Computed values

Crystal & Space group & System & Functional & Remark & Result \\
\hline
Ti(N(CH3)2)2(NH2)Cl2 adsorbed on N/Ti-terminated TiN(100) & - & - & rev-vdW-DF2 & - & d(Ti_ads–N_surf), shortest 2.07 Å; shortest bond from adsorbate Ti to surface Ti 3.03 Å; d(N_ads–Ti_surf), shortest 2.11 Å; d(Cl_ads–Ti_surf), shortest 2.46 Å; largest Ti-N bond length inside the adsorbate 2.22 Å; intra-adsorbate C–N bond length 1.47 Å \\
layered hexagonal (held flat) AlN with Y on 16.7% of the cation sites & - & clamped to the wurtzite phase's (0001) plane at 0% biaxial strain, one quasi-random Al40Y8N48 cell & r²SCAN+rVV10 & - & average AIM (Bader) charge of Al 2.51 e; average AIM (Bader) charge of Y 1.95 e; average AIM (Bader) charge of N -2.42 e \\
the reaction Al(CH3)2Cl* → Al(CH3)2* + Cl* on Cu(111) & - & - & RPBE//rev-vdW-DF2 & this method puts whole depositions too far uphill & ΔE_rxn (species adsorbed separately) 0.23 eV \\
short-circuited W(110)/Hf0.5Zr0.5O2(001)/W(110) capacitor with a polar Pca2_1 film & - & 8 cation planes thick, ordered alloy, at -1% biaxial strain, bcc W strained to fit the film, abrupt single-domain model, polarization counted from cubic fluorite, planes counted from the interface that the polarization points away from & r²SCAN+rVV10 & not checked against measurements & mean cation Bader charge q_Bader in cation plane 1 2.45 e; mean cation Bader charge q_Bader in cation plane 2 2.67 e; mean cation Bader charge q_Bader in cation plane 3 2.67 e; mean cation Bader charge q_Bader in cation plane 4 2.67 e; mean cation Bader charge q_Bader in cation plane 5 2.67 e; mean cation Bader charge q_Bader in cation plane 6 2.67 e \\
rutile SnO2 & P42/mnm, no. 136 & complex of a Sn vacancy defect and H in an interstitial position (Vac_Sn–H_i), charge -2, spin 1/2, about C1 symmetry, nucleus: Sn with 6 O at 2.06 to 2.08 Å, 3.58 Å from the atom with the most spin & r²SCAN on HSE06 geometries & the isotropic part lacks core polarization & Fermi contact term of the ¹¹⁹Sn hyperfine interaction 31.2 MHz; A_dip(¹¹⁹Sn) (A∥ = A_iso + 2A_dip) -0.98 MHz \\
Pca2_1 ZrO2:(La,Ga) with 3.12% La and 3.12% Ga on the cation sublattice and 1.56% charge-compensating V_O on the O sublattice & - & cell relaxed to zero stress, single Zr30LaGaO63 SQS, lowest-energy polarization inversion path found with no imposed uniformity, 32 f.u. & r²SCAN+rVV10 & not checked against measurements & energy barrier to polarisation reversal, ΔEb 22.3 meV per formula unit \\
the aqueous half-reaction [Fe(H2O)6]³⁺ + e⁻ ⇌ [Fe(H2O)6]²⁺ & - & - & PBE0-D3(BJ)/SMD//B3LYP-D4 with no outer waters and a literature proton hydration energy & the same calculation in ωB97M-V/SMD missed its lab check; the method's mean absolute error on like measurements is 0.38 V & standard electrode potential relative to the standard hydrogen electrode (SHE) 1.67 V \\
4H-SiC & - & complex of Be replacing Si and O in an interstitial position (Be_Si–O_i), 4H polytype, charge -2, Cs symmetry, local vibrational mode: the highest of 5, mainly a stretch of C-O & RPBE at r²SCAN's lattice & - & harmonic wavenumber ν̃ 1156 cm^-1 \\
amorphous indium gallium zinc oxide with an atomic ratio of In:Ga:Zn = 1:2:1 & - & Ga atom (bonded to 5 O at 1.90 to 2.01 Å), defect-free quenched configuration #1 & r2SCAN & such values missed their lab check; a learned potential made the glass & gallium-71 quadrupolar coupling C_Q 14.3 MHz; quadrupole asymmetry parameter η 0.51 \\
Al7BN8 & Cm, no. 8 & Cl in an interstitial position (Cl_i), alloy with an ordered atomic arrangement & r2SCAN & the spin is unsure; a lower state may be missing; the guest may have taken a host atom's site & N_unpaired (q = +2) 1; N_unpaired (q = +1) 0.0; local magnetic moment on the Cl atom in charge state +2, within its PAW sphere 0.00 μB \\
aqueous cleavage of the Si-C bond of Si(OH)3-CH2Cl (a cluster model of a low-k film, as made or after a plasma) by HF2⁻ & - & associative attack at 1 molar etchant, with 3 more water molecules included explicitly & ωB97M-V/SMD//B3LYP-D4 & this method missed its lab check & gas-phase electronic term ΔE‡_gas of the Gibbs energy of activation at 25 °C -40.0 kJ/mol; solvation part of ΔG_act (continuum model, T = 25 °C) 104.4 kJ/mol; zero-point component ΔE_ZPE of the Gibbs activation energy at 25 °C 8.1 kJ/mol; thermal enthalpy part of the Gibbs energy barrier at 25 °C -2.3 kJ/mol; entropic contribution (−TΔS‡) to the Gibbs free energy of activation at 25 °C 58.0 kJ/mol \\
the reaction Al(acac)(CH3)2* → Al(acac)(CH3)* + CH3* on Al-terminated θ-CuAl2(001) & - & acac: acetylacetonate & harmonic transition-state theory on optB88-vdW//rev-vdW-DF2 & the same calculation in rev-vdW-DF2 missed its lab check on barriers & decadic logarithm of the forward rate coefficient in s⁻¹ at 200 °C 6.8; decadic logarithm of the forward rate coefficient in s⁻¹ at 300 °C 7.8; decadic logarithm of the forward rate coefficient in s⁻¹ at 400 °C 8.5; log₁₀(k_−1/s⁻¹), reverse step, per site with θ = 1 for each reacting adsorbate, T = 300 °C 5.7; log10 γ at 300 °C, γ = reaction probability per gas-surface collision 0.0 \\
an interstitial N2 molecule in amorphous In-Ga-Zn oxide (In:Ga:Zn = 4:1:1) & - & at a site beside a void where it rests at charge 0 as an N2 molecule, with N bonded to Zn at 2.42 Å, and N bonded to no metal, Fermi level at the conduction band minimum, against N2 gas & DD-PBE0 & a learned potential made the glass; not checked against measurements; without dispersion; one site in one model & E_f (q = 0) 1.24 eV \\
amorphous HfO2 with 6.7 OH/nm² & - & reaction O-H* + Ru(tmm)(CO)3 → O-Ru(CO)3(tmm·H)* (Ru(tmm)(CO)3 = tricarbonyl(trimethylenemethane)ruthenium) at a full inhibitor layer of acetic acid (bound by AcOH + OH* → C2H3O2* + H2O; 6.7 per nm²), less one molecule per cell,, supercell area of 1.19 nm² & HSE06-D3(BJ)//r²SCAN+rVV10 & not checked against measurements; a surface atom is drawn up, over an unknown barrier; an unconfirmed saddle; one patch of a glass that a learned potential made & transition-state energy referenced to the reactants at infinite separation 1.21 eV; activation energy from the adsorbed state 1.77 eV; change in transition-state energy due to the inhibitor (inhibited − uninhibited, most favorable site on each) 0.82 eV \\
amorphous indium gallium zinc oxide with an atomic ratio of In:Ga:Zn = 1:3:6 & - & Zn atom (bonded to 3 O; 3.74 Å from the defect) at interstitial H (charge -1; as H on metal; nearest metals Ga at 1.7 Å, Zn at 1.8 Å, Ga at 2.2 Å, Ga at 2.6 Å and In at 3.5 Å) & HSE06 on r²SCAN geometries & such values missed their lab check; a learned potential made the glass; usually not the lowest form at this charge & zinc-67 quadrupolar coupling C_Q 59.5 MHz \\
diamond cubic Si & Fd-3m, no. 227 & complex of substitutional Ga and C in an interstitial position (Ga_Si–C_i), charge 0, spin 1/2, about C2v symmetry, nucleus: Si with 4 Si at 2.33 to 2.36 Å, 3.23 Å from the atom with the most spin, mean of 4 alike & HSE06 & the isotropic part lacks core polarization & A_iso(²⁹Si) -35.9 MHz; b(²⁹Si) (A∥ = a + 2b) -4.11 MHz \\